HSE06 on r2SCAN+rVV10 geometries predicts that t-HfO2:Ba (P42/nmc) with 3.12% Ba on the cation sublattice and 1.56% charge-compensating V_O on the O sublattice (0% biaxial strain relative to the polar phase's (001) plane, lowest-energy orientation for this phase, one Hf31BaO63 SQS cell) (remark: not checked against measurements; the tetragonal cell is distorted, and is tetragonal only on average) has a computed band gap (counting any defect levels) of 5.95 eV.
HSE06 on r2SCAN+rVV10 geometries predicts that Zn-doped wurtzite Al0.67Sc0.33N with 12.5% cation substitution and compensating N vacancies on 4.17% of N sites (zero pressure, one Al26Sc16Zn6N46 SQS) (remark: this method missed its lab check) has a computed band gap (counting any defect levels) of 1.99 eV.
r2SCAN+rVV10 gives zinc and silicon co-doped AlN, hexagonal BN-like polymorph with planarity enforced, 4.17% and 4.17% of cation sites respectively (zero pressure, one Al44Zn2Si2N48 SQS) (remark: the same calculation in HSE06 missed its lab check) a computed band gap (counting any defect levels) of 3.82 eV.
HSE06 on r2SCAN+rVV10 geometries gives scandium-doped GaN, hexagonal BN-like polymorph with planarity enforced, 29.2% cation-site doping (zero pressure, one Ga34Sc14N48 SQS) (remark: this method missed its lab check) a computed band gap (counting any defect levels) of 2.86 eV.
HSE06 on r2SCAN+rVV10 geometries predicts that the 180° ferroelectric domain wall parallel to (010) in the polar orthorhombic (Pca2_1) phase of ZrO2 (ε_biax = -3% in the plane ⊥ polar axis, tetragonal pattern kept, polar layers shifted by ½ cell) (remark: not checked against measurements) has a computed band gap (of a single domain, on the supercell's k-mesh) of 5.44 eV, a computed band gap (with the walls, on the supercell's k-mesh) of 5.38 eV, a valence-band offset relative to a single domain of 0.09 eV and a CBO relative to a single domain of 0.02 eV.
HSE06 on r2SCAN+rVV10 geometries predicts that Hf0.5Zr0.5O2:Ce (Pca2₁, Ce on 6.25% of cation sites) ((111) thin film, in-plane biaxial strain 0%, one Hf15Zr15Ce2O64 quasirandom supercell, homogeneous ferroelectric switching with the path passing through the tetragonal polymorph) has a computed band gap (at the transition state) of 4.20 eV.
DD-PBE0 on r2SCAN+rVV10 geometries predicts that TiO2 in the rutile structure with Ti partially replaced by Pb and Ta (1 and 2, respectively, in 8 formula units) (lowest-energy configuration found, relaxed to zero stress, space group Cm) (remark: not checked against measurements) has a computed band gap of 2.82 eV.
r2SCAN+rVV10 predicts that Ruddlesden-Popper Sr2TiO4 with 1 Ba for Sr in 4 formula units (stress-free, space group P4mm) (remark: not checked against measurements) has a computed band gap of 2.39 eV.
DFT-r2SCAN gives rock salt AlN with Hf on 12.5% of the cation sites and compensating vacancies on 4.17% of the cation sites (stress-free, one quasi-random Al40Hf6N48 cell) (remark: the same calculation in HSE06 missed its lab check) a computed band gap (counting any defect levels) of 2.73 eV.
HSE06 on r2SCAN+rVV10 geometries gives antipolar orthorhombic (Pbca) Hf0.5Zr0.5O2 with Al on 6.25% of the cation sites and compensating vacancies on 1.56% of the O sites (clamped to the polar phase's (001) plane at 0% biaxial strain, in its own lowest orientation, one quasi-random Hf15Zr15Al2O63 cell) (remark: not checked against measurements) a computed band gap (counting any defect levels) of 5.31 eV.
HSE06 on r2SCAN+rVV10 geometries predicts that Ca-doped wurtzite GaN with 12.5% cation substitution and compensating N vacancies on 4.17% of N sites (zero external stress, single Ga42Ca6N46 SQS cell, concerted ferroelectric switching via layered hexagonal geometry) has a computed band gap (at the transition state) of 1.11 eV.
HSE06 on r2SCAN+rVV10 geometries predicts that scandium-doped HfO2 in the polar Pca2_1 phase, Sc on 6.25% of cation sites with compensating V_O on 1.56% of O sites ((001) thin film under +2% biaxial strain, one quasirandom Hf30Sc2O63 supercell) (remark: not checked against measurements) has a computed band gap (counting any defect levels) of 5.07 eV.
rev-vdW-DF2 with spin-orbit coupling predicts that a vertical heterostructure of one SnS2 monolayer on one polar α-In2Se3-type Ga2S3 monolayer (1×1 polar layer strained to the 1×1 SnS2 lattice, with its polarization and tetrahedrally coordinated side toward the overlayer) (remark: not checked against measurements) has a computed band gap of 0.35 eV.
rev-vdW-DF2 predicts that a vertical heterostructure of one WS2 monolayer on one polar α-In2Se3-type Ga2S3 monolayer (2×2/√3×√3 stacking, 30° rotation, mismatch taken up by the polar layer, its sixfold-coordinated side facing WS2 and its dipole pointing away) (remark: not checked against measurements) has a computed band gap of 0.56 eV.
DFT-HSE06 gives t-ZrO2:Zn (P42/nmc) with 6.25% Zn on the cation sublattice and 3.12% charge-compensating V_O on the O sublattice (zero pressure, one Zr30Zn2O62 SQS) (remark: not checked against measurements) a computed band gap (counting any defect levels) of 5.59 eV.
HSE06 on r2SCAN+rVV10 geometries gives ZrO2:Ce (Pca2₁, Ce on 12.5% of cation sites) (fully relaxed, one Zr28Ce4O64 SQS, uniform switching through the tetragonal P4_2/nmc structure) a computed band gap (at the transition state) of 3.99 eV.